We ran ωB97X-D3(BJ) on gaseous ZnBr (name: zinc monobromide) and found that its r(Zn-Br) is 2.297 Å.
When an O atom (bonded to 3 In and 1 Zn at 2.17 to 2.38 Å) in non-crystalline In–Ga–Zn oxide with [In]:[Ga]:[Zn] = 5:1:3 (pristine structure from quench run 1) is calculated with LAK on r²SCAN geometries (remark: such values missed their lab check; a learned potential made the glass), the oxygen-17 quadrupolar coupling C_Q is -2.34 MHz.
We ran r²SCAN+rVV10//rev-vdW-DF2 on IrH(PF3)4 adsorbed on O-precovered Ir(111) with 5.0 O atoms per nm² (1.61 nm² of surface per periodic cell) (remark: the same calculation in rev-vdW-DF2 missed its lab check on clean surfaces) and found that its adsorption energy (negative values indicate binding) is -0.98 eV.
When a Zn atom (bonded to 5 O; 3.16 Å from the defect) at interstitial H (charge -1; as H on metal; nearest metals In at 1.8 Å, In at 2.1 Å, Zn at 2.5 Å, Ga at 2.5 Å and Zn at 3.2 Å) in non-crystalline In–Ga–Zn oxide with [In]:[Ga]:[Zn] = 4:2:3 is calculated with HSE06 on r²SCAN geometries (remark: such values missed their lab check; a learned potential made the glass; usually not the lowest form at this charge), the C_Q(⁶⁷Zn) is -14.5 MHz.